Calculated properties

Within rev-vdW-DF2//r2SCAN+rVV10, the reaction Mg-O-H* + ZnEt2 → Mg-O-ZnEt* + C2H6 (next cycle's ligand exchange; following O-H* + MgCp2 → O-Mg(C5H5)* + CpH and then O-Mg(C5H5)* + H2O → O-Mg(OH)* + CpH; the grafted Mg is bonded to two O and one OH of the surface) on α-cristobalite SiO2(101) with 4.9 single silanols per nm² (1.63 nm² cell) (remark: not checked against measurements; includes a rearrangement of the surface; other bonds change too; the starting surface has a lower form) is found to have an adsorption energy before reaction (negative if bound) of -0.82 eV.
Within HSE06-D3(BJ)//r2SCAN+rVV10, the etch step F2(g) → F (on a further Si) + F (on the site's own Sn and its neighbour Si), with the surface's Sn-Si parted (the first reaction of F2 near the Sn-Si back bond of (*Si)2(*SiF)SnF; Sn in place of the reacting Si atom) on fluorine-passivated Si(100)-2×1 surface with one fluorine atom on each dimer atom (1.18 nm² supercell) (remark: not checked against measurements) is found to have an adsorption energy before reaction (negative if bound) of 0.02 eV and a reaction energy (from the separated reactants to the product) of -6.48 eV.
Within rev-vdW-DF2//r2SCAN+rVV10, the etch step (*Ge)2Ge(OH)2 + H2O(g) → (*Ge)Ge(OH)3 + *GeH (H2O breaking the Ge-Ge back bond; once the site has reacted with 1 H2O) on (111)-oriented germanium in which every top surface atom carries one H atom (1.25 nm² supercell) (remark: not checked against measurements) is found to have an adsorption energy before reaction (negative if bound) of -0.47 eV and a reaction energy (from the separated reactants to the product) of 0.29 eV.